DFT results

crystal	space group	system	theory	remark	result
(10-10) RhPdO2 delafossite surface	-	3.5-Å-thick slab	DFT (r2SCAN)	-	mean nearest-neighbour distance 1.925 Å; film thickness (nucleus to nucleus) 3.193 Å; min. internuclear distance 1.844 Å
orthorhombic Sc3CAs	Cmcm	neutral V(As), relative to the pure elements, supercell of 30 atoms	DFT (PBEsol)	-	ΔE_f 3.79 eV
rhombohedral ordered Mg0.25Zn0.75Se0.25Te0.75	R3m	As(Se), 1 of 4 replaced	DFT (PBEsol)	doubtful	net spin magnetization integrated over the cell 0.400 μ_B; maximum site-projected spin moment 0.046 μ_B
tetragonal W3GeSi5	I4mm	-	optB88-vdW	-	DOS within ~0.2 eV of E_F 0.110 states/eV per atom
(110) tetragonal La2YNi surface	P4mm	9.8-Å-thick slab	hybrid DFT (HSE06)	doubtful: it includes the strain energy of another functional's geometry	E_surf 0.72 J/m^2
chalcopyrite CdSiAs2	I-42d	Te substituting for Cd, 1 in 8	DFT (r2SCAN)	-	substitution energy 2.35 eV
monoclinic La3AgO6	P2/m	Lu(La) (6-fold site), 1 of 12 replaced	mBEEF	doubtful: it includes the strain energy of another functional's geometry	substitution energy 0.41 eV
(11-20) trigonal Sc2C surface	P-3m1	11.5-Å-thick slab	DFT (PBEsol)	-	DOS within ~0.2 eV of E_F 0.855 states/eV per atom
hexagonal V3S4	P63/m	Cl(S) (4-fold site), with 12.5% chlorine	hybrid DFT (HSE06)	-	DOS within ~0.4 eV of E_F 0.155 states/eV per atom
tetragonal Ba2Sr4MgIn	P4mm	-	DFT (r2SCAN)	doubtful	mixing energy relative to BaSr2Mg and BaSr2In in the P4mm structure -4.909 meV per atom
tetragonal YFe2SiP	I4mm	Pt(Fe), 1 of 10 replaced	DFT (r2SCAN)	-	DOS within ~0.4 eV of E_F 0.478 states/eV per atom
orthorhombic ordered Hf0.5Ti0.5TaSi	Fmm2	-	SG4	-	mean atomic volume 16.9 Å³/atom
triclinic Nb10Ga3Sn3	P1	neutral V(Ga) (next to 2 Ga and 8 Nb), periodic cell with 32 atoms	hybrid DFT (HSE06)	-	DOS within ~0.4 eV of E_F 0.501 states/eV per atom
rhombohedral Ca4Y3ScTe8	R-3m	-	DFT (r2SCAN)	-	DOS within ~0.4 eV of E_F 0.484 states/eV per atom
(11-20) rhombohedral Al2B2P3Sb surface	R3m	7.3-Å-thick slab	DFT (r2SCAN)	-	calculated energy band gap 0.82 eV
monoclinic Y3Te2S2	C2/m	-	HSEsol	-	DOS within ~0.2 eV of E_F 0.228 states/eV per atom